DFT results

When Ir(211) with adsorbed CCH₂CH₂CCCH₂CHC is calculated with r2SCAN+rVV10//rev-vdW-DF2 (remark: the same calculation in rev-vdW-DF2 missed its lab check), the formation energy (against CH4(g) and H2(g)) is 6.68 eV.
When HCOO adsorbed on (111)-oriented rhodium after prior adsorption of 1.9 C₅H₅ groups per nm² (1.57 nm² cell) is calculated with rev-vdW-DF2 (remark: this method missed its lab check on clean surfaces), the formation energy (against H2O(g), CH4(g) and H2(g)) is 1.02 eV.
We ran optB88-vdW//rev-vdW-DF2 on AlHCp adsorbed on Al/Co-terminated CoAl(110) (remark: the same calculation in rev-vdW-DF2 missed its lab check) and found that its formation energy (against Al(s), CH4(g) and H2(g)) is 3.52 eV.
We ran r2SCAN+rVV10//rev-vdW-DF2 on CH₃C(C)CH on the (0001) surface of ruthenium precovered with 3.9 nitrogen atoms per nm² (1.02 nm² cell) (remark: the same calculation in rev-vdW-DF2 missed its lab check on clean surfaces; the layer rearranges into a higher form than its reference, and a lower one may exist; the search may have missed a lower arrangement of the layer) and found that its formation energy (against CH4(g) and H2(g)) is 3.96 eV and its change in adsorption energy from the clean surface (positive if weaker) is 0.75 eV.
When nitrogen incorporated in place of oxygen in a low-density amorphous InGaZnO₄ network (mass density 4.75 g/cm³) (mean over sites, Fermi level at the conduction band minimum, against ½N2 and ½O2) is calculated with r2SCAN (remark: a learned potential made the glass; not checked against measurements, and a related check on crystals missed; a single hole may be bound too weakly), the formation energy (charge 0) is 4.54 eV.
We ran rev-vdW-DF2 on Mo(110) with adsorbed Si₂ (remark: this method missed its lab check) and found that its formation energy (against SiH4(g) and H2(g)) is -2.38 eV.
When a single N-for-O substitution in an amorphous oxide with cation composition In:Ga:Zn = 2:1:2 (at an O site originally bonded to Ga at 1.82 Å, Ga at 1.85 Å, Zn at 1.98 Å, Fermi level at the conduction band minimum, against ½N2 and ½O2) is calculated with HSE06 (relaxed in HSE06) (remark: a learned potential made the glass; not checked against measurements, and a related check on crystals missed; one site in one model), the formation energy (charge +1) is 5.29 eV, the formation energy (charge 0) is 4.61 eV and the formation energy (charge -1) is 3.94 eV.
When SiF adspecies on the Si termination of NbSi₂(101̄2) is calculated with RPBE//rev-vdW-DF2 (remark: the same calculation in rev-vdW-DF2 missed its lab check), the formation energy (against HF(g), SiH4(g) and H2(g)) is -1.48 eV.
We ran optB88-vdW//rev-vdW-DF2 on CH₂CHC(ads) on the mixed Mo–Si termination of tetragonal MoSi₂(110) (remark: the same calculation in rev-vdW-DF2 missed its lab check) and found that its formation energy (against CH4(g) and H2(g)) is 2.41 eV.
When chain-C6 adsorbed on Si-terminated tetragonal WSi2(112) (chain-C6: a chain of bare carbon atoms) is calculated with RPBE//rev-vdW-DF2 (remark: the same calculation in rev-vdW-DF2 missed its lab check), the formation energy (against CH4(g) and H2(g)) is 11.91 eV.
When N on O's site in amorphous In-Ga-Zn oxide (In:Ga:Zn = 2:1:1) (at an O site originally bonded to Ga at 1.86 Å, Ga at 1.88 Å, Zn at 2.10 Å, In at 2.14 Å, Fermi level at the conduction band minimum, against ½N2 and ½O2) is calculated with r2SCAN (remark: a learned potential made the glass; not checked against measurements, and a related check on crystals missed; one site in one model), the formation energy (charge +1) is 5.43 eV and the formation energy (charge -1) is 3.90 eV.
When SiClN(CH3)2 adsorbed on Si-terminated C54-TiSi2(111) is calculated with RPBE//rev-vdW-DF2 (remark: the same calculation in rev-vdW-DF2 missed its lab check), the formation energy (against CH4(g), NH3(g), SiH4(g), HCl(g) and H2(g)) is 1.35 eV.
When Ru(C2H5)F4 adsorbed on Al-terminated RuAl(100) is calculated with rev-vdW-DF2 (remark: this method missed its lab check), the formation energy (against Ru(s), CH4(g), HF(g) and H2(g)) is -3.35 eV.
When SiHN(C(CH3)(NCH3))(CH3) adsorbed on Cu(111) is calculated with RPBE//rev-vdW-DF2 (remark: the same calculation in rev-vdW-DF2 missed its lab check), the formation energy (against CH4(g), NH3(g), SiH4(g) and H2(g)) is 5.69 eV.
When atomic Si adsorbed on Al-terminated θ-CuAl2(001) is calculated with RPBE//rev-vdW-DF2 (remark: the same calculation in rev-vdW-DF2 missed its lab check), the formation energy (against SiH4(g) and H2(g)) is -0.34 eV.